Computed values

Task: estimate the rev-vdW-DF2 result for HCOOH* dissociation to CHOH* + O* on O/Mo(110) with an initial coverage of 10.7 O atoms/nm² (1.12 nm² cell) (remark: this method missed its lab check on clean surfaces' barriers; the layer has a lower arrangement that the search missed; the barrier may be far too high, as the path may not begin at the reactant's lowest pose; counts from the reactant's rearranged layer; the top may be too high, as its layer is in a higher form than the reactant's; any barrier to entering the layer is left out).
Answer: energy of the transition state relative to the gas-phase reactant 0.02 eV

Task: estimate the RPBE//rev-vdW-DF2 result for CH$_{3}$OH* decomposition to CH$_{3}$O* + H* over Ru(0001) in the presence of coadsorbed ethylcyclopentadienyl (EtCp) at 1.9 nm⁻² (1.59 nm² cell) (remark: any barrier to entering the layer is left out).
Answer: energy of the transition state relative to the gas-phase reactant 1.13 eV

Q: What does RPBE//rev-vdW-DF2 give for the reaction Co(iPr-amd)2* → Co(CH3CH(CH3)NC(CH2)NCH(CH3)CH3)(iPr-amd)* + H* on Si-terminated CoSi2(111) precovered with 5.4 Cl per nm² (1.49 nm² cell, iPr-amd: N,N'-diisopropylacetamidinate) (remark: may be bound too weakly, as this method favours another spin)?
A: The energy of the transition state relative to the gas-phase reactant is 1.58 eV.

Q: What does r2SCAN+rVV10//rev-vdW-DF2 give for SiClI$_{3}$(ads) → SiClI$_{2}$(ads) + I(ads) on Si-terminated tetragonal MoSi$_{2}$(112) (remark: the same calculation in rev-vdW-DF2 missed its lab check; the saddle is mainly another motion than the bond's breaking; further bonds break past the saddle)?
A: The energy of the transition state relative to the gas-phase reactant is -1.71 eV.

Task: estimate the r2SCAN+rVV10//rev-vdW-DF2 result for the surface reaction SiH$_{3}$N(CH$_{3}$)$_{2}$* → SiH$_{2}$N(CH$_{3}$)$_{2}$* + H* on the Si-terminated IrSi(011) surface (axes b < a < c) (remark: the same calculation in rev-vdW-DF2 missed its lab check; it probably has a faster way to split; the saddle is mainly another motion than the bond's breaking).
Answer: energy of the transition state relative to the gas-phase reactant -1.68 eV

Task: estimate the optB88-vdW//rev-vdW-DF2 result for the decomposition of SiI$_{2}$* to SiI* + I* over silicon-terminated C54 TiSi$_{2}$(111) with additional preadsorbed silicon (17.6 atoms/nm²) (1.36 nm² cell) (remark: the same calculation in rev-vdW-DF2 missed its lab check on clean surfaces' barriers; the layer has a lower arrangement that the search missed; the surface itself rearranges; the layer rearranges into a lower form than its reference; the search may have missed a lower arrangement of the layer).
Answer: energy of the transition state relative to the gas-phase reactant -2.68 eV

Q: What does rev-vdW-DF2 give for the reaction Zn(Me-amd)(C2H5)* → Zn(Me-amd)* + C2H5* on Cu(111) (Me-amd: N,N'-dimethylacetamidinate) (remark: this method missed its lab check; only an estimate, as no saddle converged; a reactant or product has no intact minimum)?
A: The energy of the transition state relative to the gas-phase reactant is -0.97 eV.

Task: estimate the RPBE//rev-vdW-DF2 result for the dissociation of adsorbed Mo(PF$_{3}$)$_{6}$ into adsorbed Mo(PF$_{3}$)$_{5}$ and PF$_{3}$ on the Si-terminated Mo$_{3}$Si(110) surface.
Answer: energy of the transition state relative to the gas-phase reactant 1.90 eV

Q: What does rev-vdW-DF2 give for the reaction Cu(hfac)2* → Cu(CF3C(O)CC(CF3)O)(hfac)* + H* on Al-terminated θ-CuAl2(001) precovered with 2.7 CH3 per nm² (1.83 nm² cell, hfac: hexafluoroacetylacetonate) (remark: this method missed its lab check on clean surfaces' barriers; the barrier may be too high, as the path starts above the reactants' lowest state; the surface itself rearranges)?
A: The energy of the transition state relative to the gas-phase reactant is -3.47 eV and the energy of the transition state less that on the clean surface, both relative to the gas is 0.45 eV.

Q: What does optB88-vdW//rev-vdW-DF2 give for the reaction SiI3N(C(CH3)(NCH3))(CH3)* → Me-amd* + SiI3* on Ni/Si-terminated NiSi(111) (Me-amd: N,N'-dimethylacetamidinate) (remark: the same calculation in rev-vdW-DF2 missed its lab check; a lower path, on which other bonds change too, may exist; only an estimate, as no saddle converged)?
A: The energy of the transition state relative to the gas-phase reactant is -0.59 eV.

Q: What does rev-vdW-DF2 give for NH$_{3}$* decomposition to NH$_{2}$* and H* on the (111) face of rhodium carrying 1.3 acetylacetonate groups per square nanometer (1.57 nm² cell, acac: acetylacetonate) (remark: this method missed its lab check on clean surfaces' barriers; any barrier to entering the layer is left out)?
A: The energy of the transition state relative to the gas-phase reactant is 0.13 eV.

Task: estimate the rev-vdW-DF2 result for the dissociation of adsorbed CH$_{3}$CHCH$_{2}$ into adsorbed CH$_{2}$CHCH$_{2}$ and H on Co/Si-terminated CoSi(100) at a preadsorbed Si coverage of 15.4 nm⁻² (1.17 nm² cell) (remark: this method missed its lab check on clean surfaces' barriers; the barrier may be too high, as the path starts above the reactants' lowest state; the surface itself rearranges; the layer rearranges into a higher form than its reference, and a lower one may exist).
Answer: energy of the transition state relative to the gas-phase reactant 0.04 eV and energy of the transition state less that on the clean surface, both relative to the gas 0.75 eV

Task: estimate the RPBE//rev-vdW-DF2 result for the reaction Ir(EtCp)(cod)* → Ir(cyclo[CCH2CH2CHCHCH2CH2CH])(EtCp)* + H* on Ir(111) precovered with 5.0 O per nm² (1.61 nm² cell, cod: 1,5-cyclooctadiene) (remark: the barrier may be too high, as the path starts above the reactants' lowest state; any barrier to entering the layer is left out).
Answer: energy of the transition state relative to the gas-phase reactant 1.68 eV

Q: What does RPBE//rev-vdW-DF2 give for the reaction Pt(CH3)3(Cp)* → Pt(cyclo[CCHCHCHCH])(CH3)3* + H* on Si-terminated PtSi(011) (axes b < a < c)?
A: The energy of the transition state relative to the gas-phase reactant is 1.08 eV.

Task: estimate the rev-vdW-DF2 result for the reaction cyclo[CH(SiH3)CHCHCHCH]* → (Cp)* + SiH3* on Sc/Si-terminated ScSi(010) (axes c < a < b) (remark: this method missed its lab check).
Answer: energy of the transition state relative to the gas-phase reactant -1.78 eV

Task: estimate the optB88-vdW//rev-vdW-DF2 result for the reaction Al(C2H5)3* → Al(C2H5)2* + C2H5* on Al/Ni-terminated NiAl(110) precovered with 4.3 CO per nm² (0.94 nm² cell) (remark: the same calculation in rev-vdW-DF2 missed its lab check on clean surfaces' barriers).
Answer: energy of the transition state relative to the gas-phase reactant -1.11 eV and energy of the transition state less that on the clean surface, both relative to the gas -0.13 eV

Q: What does optB88-vdW//rev-vdW-DF2 give for the reaction H2* → 2 H* on Al/Sc-terminated Al3Sc(111) precovered with 13.8 N per nm² (1.16 nm² cell) (remark: the same calculation in rev-vdW-DF2 missed its lab check on clean surfaces' barriers; the surface itself rearranges; counts from the reactant's rearranged layer; the layer is metastable)?
A: The energy of the transition state relative to the gas-phase reactant is 0.72 eV.

Q: What does r2SCAN+rVV10//rev-vdW-DF2 give for the reaction I2* → 2 I* on Ni-terminated δ-Ni2Si(100) (axes b < a < c) (remark: the same calculation in rev-vdW-DF2 missed its lab check; the saddle is mainly another motion than the bond's breaking; a reactant or product has no intact minimum)?
A: The energy of the transition state relative to the gas-phase reactant is -1.51 eV.

Q: What does RPBE//rev-vdW-DF2 give for the reaction C2H6* → 2 CH3* on Si-terminated NiSi2(111)?
A: The energy of the transition state relative to the gas-phase reactant is 2.32 eV.

Q: What does r2SCAN+rVV10//rev-vdW-DF2 give for the decomposition of adsorbed SiI$_{3}$OC(CH$_{3}$)(CHC(CH$_{3}$)(O)) to adsorbed acetylacetonate and adsorbed SiI$_{3}$ on the silicon-terminated (011) face of RhSi in the MnP structure (indexed with b < a < c) (acac: acetylacetonate) (remark: the same calculation in rev-vdW-DF2 missed its lab check; only an estimate, as no saddle converged; a reactant or product has no intact minimum; further bonds break past the saddle)?
A: The energy of the transition state relative to the gas-phase reactant is -2.07 eV.